{"formula": "the reaction Ta(N(CH3)2)* + H* → Ta* + HN(CH3)2* on N-terminated ε-TaN(10-11)", "xc": "rev-vdW-DF2", "remark": "this method missed its lab check; the saddle is only one stage's, and another may be higher; DFT didn't follow the whole path", "activation barrier from reactants adsorbed at infinite separation [eV]": 2.33}
{"formula": "amorphous SiO2 with 4.1 OH per nm²", "case": "reaction O-[C3H9Si]* + MoO2Cl2 → O-MoOCl2(O[C3H9Si])* at a full inhibitor layer of (dimethylamino)trimethylsilane (bound by SiMe3(NMe2) + H* → SiC3H9* + C2H7N; 2.8 per nm²), 1.45 nm² cell", "xc": "optB88-vdW//r2SCAN+rVV10", "remark": "not checked against measurements; one patch of a glass that a learned potential made; the slab has a lower form", "adsorbed-product state energy with respect to the isolated reactants [eV]": -0.36}
{"formula": "adsorbate-free Ir(111)", "case": "surface Ir atom (bonded to 9 Ir, and to Al of the adsorbate; level with the adsorbate-free surface's top heavy atom) beside intact adsorbed AlCl3, adsorbed at a surface density of 0.98 × 10¹⁴ per cm²", "xc": "RPBE ΔSCF on r2SCAN+rVV10 geometries", "remark": "its lab check passed, but had no case like this", "Ir 4f7/2 XPS peak position on a Fermi-referenced binding-energy scale calibrated with one measured line [eV]": 60.33, "Ir 4f7/2 BE shift from the substrate signal [eV]": -0.47}
{"formula": "gaseous Sb(iPr)Cl", "case": "name: chloro(isopropyl)antimony", "xc": "ωB97M-V//ωB97X-D3(BJ)", "remark": "not checked against measurements", "EA_ad [eV]": 1.47}
{"formula": "NH₂/NH-terminated amorphous Si₃N₄ (4.3 NH₂/nm², 4.3 NH/nm²)", "case": "bis(cyclopentadienyl)ruthenium adsorbed on a full inhibitor layer of acetylacetone (enol) (bound by Hacac + NH2* → C5H7O2* + NH3; 3.4 per nm²), less one molecule per cell,, 1.16 nm² supercell, gas pressure 10 Pa", "xc": "transition-state theory on rev-vdW-DF2//r2SCAN+rVV10", "remark": "not checked against measurements; one patch of a glass that a learned potential made; the slab has a lower form; with estimated vibrations", "log10 θeq of the intact molecule at 250 °C, neglecting reactions": -6.9}
{"formula": "amorphous Ga-Zn-O with Ga:Zn = 1:2", "case": "O atom (neighbours Ga at 1.83 Å (which has 3 O), Ga at 1.85 Å (4 O), Zn at 1.92 Å (4 O); 2.79 Å from the defect) at an O vacancy (charge +1; the missing O was bonded to 1 Ga and 3 Zn; nearest metals Ga at 1.6 Å, Zn at 2.0 Å, Zn at 2.2 Å, Zn at 2.3 Å and Zn at 3.2 Å)", "xc": "LAK on r2SCAN geometries", "remark": "a learned potential made the glass; this form is never the stable one in HSE06", "s-like net spin within the atom's PAW radius [electrons]": 0.007, "α minus β p-electron population in the atom's PAW sphere [electrons]": 0.042}
{"formula": "TiZrPb₂O₆", "sg": "R3m, No. 160", "case": "interstitial Cu (Cuᵢ)", "xc": "r2SCAN meta-GGA", "Q_Bader(Cu), q = +3 [e]": 1.18, "Q_Bader(Cu), q = +2 [e]": 1.02, "Q_Bader(Cu), q = +1 [e]": 0.63, "Q_Bader(Cu), q = -1 [e]": 0.22}
{"formula": "unimolecular decomposition of the free HfFCl cation to Cl + HfF⁺", "xc": "ωB97M-V//ωB97X-D3(BJ)", "remark": "not checked against measurements; spin-contaminated", "dissociation energy at 0 K [eV]": 4.51}
{"formula": "adsorbate-free Si(001)-(2x1)", "case": "band of the C-H stretch of CH bonded to three Si (one mode per cell) at the reacting site after the step PH3(g) → PH2* + H* (at the two atoms of one dimer (bare Si and bare C)), 2.4 nm² per periodic cell", "xc": "DFT (PBEsol)", "remark": "not checked against measurements; the product may have lower forms", "out-of-plane IR intensity per cell [km/mol]": 0.3}
{"formula": "non-crystalline InGaZnO₄", "case": "Zn atom (bonded to 4 O; 3.25 Å from the defect) at an O vacancy holding one H (charge +1; as H on metal; the missing O was bonded to 1 Ga and 2 Zn; nearest metals Ga at 1.7 Å, Zn at 2.2 Å, Zn at 2.3 Å, Ga at 3.2 Å and Ga at 3.4 Å)", "xc": "r2SCAN meta-GGA", "remark": "such values missed their lab check; a learned potential made the glass", "⁶⁷Zn C_Q [MHz]": 17.4, "asymmetry ηQ of the quadrupole coupling tensor": 0.08}
{"formula": "amorphous SiCN:H dielectric whose H atomic fraction is 39% (represented by Si₃₆N₂₂C₂₈H₅₄)", "case": "reaction Si-H + NH3 → Si-NH2 + H2 of one molecule with one Si-H bond, single representative site, d(Si–H) = 1.49 Å, attacked Si coordination: 2 H + 2 C, leaving H coordination: 1 Si", "xc": "r2SCAN on r2SCAN+rVV10 geometries", "remark": "barely checked against measurements; the glass is a bond-switching model; probably about 0.2 eV too low, to judge by coupled cluster on molecules", "activation energy Ea from the lowest-energy pre-reaction state at the bond [eV]": 2.02}
{"formula": "low-k organosilicate glass (SiCOH) with a 2:3 CH3:Si ratio (Si₂₇C₁₈O₄₅H₅₄ supercell)", "case": "reaction Si-CH3 + HCl → Si-Cl + CH4 of one molecule with one Si-CH3 bond, for one 1.83 Å Si–C bond selected for low transition-state energy, attacked Si coordinated by 3 O and 1 C, leaving C by 3 H and 1 Si, at 111°, 111° and 111° to the breaking bond", "xc": "r2SCAN on r2SCAN+rVV10 geometries", "remark": "barely checked against measurements; the glass is a bond-switching model; probably about 0.2 eV too low, to judge by coupled cluster on molecules", "E(TS) − E(free molecule) − E(empty glass) [eV]": 1.61, "activation energy Ea from the lowest-energy pre-reaction state at the bond [eV]": 1.59}
{"formula": "anatase TiO2", "sg": "I41/amd", "case": "Cu on Ti's site, charge -1, spin 1, about D2d symmetry, nucleus: Ti with 6 O at 1.87 to 1.98 Å, 3.74 Å from the atom with the most spin, mean of 4 alike", "xc": "HSE06 hybrid DFT", "spin-up minus spin-down electron count in the atom's Voronoi cell [electrons]": 0.015, "spin-up minus spin-down s occupation in the atom's PAW sphere [electrons]": 0.001, "net p-electron spin within the atom's projector augmented-wave sphere [electrons]": 0.002, "atomic d spin population ρd (PAW sphere) [electrons]": 0.016}
{"formula": "the aqueous equilibrium [Ag(H2O)5]⁺ + C3H3N2⁻ ⇌ [Ag(C3H4N2)(OH)] + 4 H2O", "case": "ligand, in any protonation state: pyrazole", "xc": "ωB97M-V/C-PCM//B3LYP-D4 with no outer waters", "remark": "the same calculation in ωB97M-V/SMD missed its lab check; a structure keeps a stray imaginary mode", "log10 of the stability constant at 25 °C": 12.0}
{"formula": "amorphous Al₂O₃ surface with an OH density of 7.2 nm⁻²", "case": "reaction O-H* + B2H6 → O-B2H5* + H2, 1.11 nm² supercell, gas pressure 10 Pa", "xc": "transition-state theory on rev-vdW-DF2//r2SCAN+rVV10", "remark": "this method missed its lab check on sticking probabilities; a higher saddle may lie on the way; includes a surface proton's move; one patch of a glass that a learned potential made; other bonds change too; the slab has a lower form", "log10 of net reaction events per site per second at 150 °C, disregarding competing reactions": -2.1, "log10 of net reaction events per site per second at 250 °C, disregarding competing reactions": -1.5, "log10 of net reaction events per site per second at 350 °C, disregarding competing reactions": -1.1, "log10 of net reaction events per site per second at 450 °C, disregarding competing reactions": -0.8}
{"formula": "(OH + H)/Si₀.₅Ge₀.₅(100) (Si–OH and Ge–H on each dimer, alternate sides of the row)", "case": "Cl atom (bonded to Mo; one of 2 alike) of intact adsorbed MoO2Cl2, adsorbed at a surface density of 0.82 × 10¹⁴ per cm²", "xc": "r2SCAN ΔSCF on r2SCAN+rVV10 geometries", "remark": "not checked against measurements; one random arrangement of the alloy; at best metastable, as a reacted form is lower; less sure, as electrons probably drifted into a level that the hole pulls down", "chemical shift ΔEb of the chlorine 2p3/2 binding energy relative to chlorine bonded to molybdenum in MoO₂Cl₂ vapour [eV]": -2.58, "screening term in ΔEB(Cl 2p3/2) relative to Mo-bound Cl in MoO₂Cl₂(g) [eV]": -1.72}
{"formula": "amorphous In-Ga-Zn oxide (In:Ga:Zn = 1:3:2)", "case": "O atom (bonded to 1 In and 2 Ga at 1.82 to 2.23 Å), defect-free, quenched sample 2", "xc": "LAK on r2SCAN geometries", "remark": "such values missed their lab check; a learned potential made the glass", "¹⁷O quadrupole coupling constant (C_Q) [MHz]": 5.62}
{"formula": "Mo_i in amorphous Al₂O₃", "case": "q = +3, midgap Fermi level, mean over the most stable site in each supercell", "xc": "r2SCAN+rVV10 on r2SCAN geometries", "remark": "not checked against measurements; a learned potential made the glass; the glass settled further in some cells", "dissolution energy relative to bulk Mo [eV]": 2.07, "solution energy relative to a free Mo atom [eV]": -3.92}
{"formula": "initially unpassivated, dimerized germanium (100) in the buckled p(2×2) structure, after adsorbing 4.7 bromine atoms per nm²", "case": "removal of one surface atom as GeBr2(g), 1.28 nm² slab cell", "xc": "HSE06//r2SCAN+rVV10", "remark": "not checked against measurements; an upper bound", "ΔE_rem (minimum over sites found, any ligands supplied by the surface) [eV]": 3.08}
{"formula": "4H-SiC", "case": "H–P complex (Hᵢ–P_Si), 4H polytype, charge 0, Cs symmetry, atom: the defect's H, with 1 P and 2 Si as neighbours", "xc": "r2SCAN meta-GGA", "largest wavenumber from the one-atom partial Hessian (rest of the lattice frozen) [cm^-1]": 1561, "middle principal Einstein frequency of the atom with the rest of the lattice held fixed [cm^-1]": 1464, "Einstein wavenumber along the softest principal axis (all other atoms fixed) [cm^-1]": 1358}
{"formula": "GB diffusion of Ag in the Σ5 (310)[001] symmetric tilt GB of fcc Au", "xc": "DFT (PBEsol)", "remark": "the same calculation in r2SCAN missed its lab check; may depend on the cell's width", "diffusion barrier of the Ag_AuV_Au pair along [1-30] [eV]": 0.80, "barrier to silver migration by an interstitial or interstitialcy mechanism along [001] [eV]": 0.44, "barrier to silver migration by an interstitial or interstitialcy mechanism along [1-30] [eV]": 0.44}
{"formula": "gas-phase dissociation SiH2(OtBu)⁻ → SiH2⁻ + OtBu", "xc": "ωB97M-V//ωB97X-D3(BJ)", "remark": "not checked against measurements", "dissociation energy at 0 K [eV]": 3.97}
{"formula": "solid Si6Cl12 (SMILES Cl[Si]1(Cl)[Si](Cl)(Cl)[Si](Cl)(Cl)[Si](Cl)(Cl)[Si](Cl)(Cl)[Si]1(Cl)Cl)", "case": "molecular crystal, space group C2/c, 2 formula units per primitive cell", "xc": "r2SCAN-D4//rev-vdW-DF2", "remark": "the same calculation in rev-vdW-DF2 missed its lab check on differences between like compounds; melting and decomposition are ignored", "log10 of the 25 °C saturation vapor pressure in Pa": 0.4, "log10 of the 75 °C saturation vapor pressure in Pa": 2.6, "log10 of the 125 °C saturation vapor pressure in Pa": 4.2, "log10 of the 175 °C saturation vapor pressure in Pa": 5.5, "temperature at which the vapour pressure of the solid reaches 1 Torr [K]": 337}
{"formula": "pyridine adsorbed on bare α-MoO3(010)", "case": "coverage 0.77 × 10¹⁴ cm⁻², molecular state", "xc": "ωB97M-V//r2SCAN+rVV10", "E_slab+ads − E_slab − E_ads,free [eV]": -0.36}